Calculated properties

1. Ta3PbS6 (space group P6_3/mcm): r²SCAN+rVV10 shear modulus μ 47 GPa, tensile modulus 116 GPa
2. Ruddlesden-Popper Cr2Sr3O7 (space group I4/mmm): r2SCAN meta-GGA shear modulus μ 88 GPa, tensile modulus 224 GPa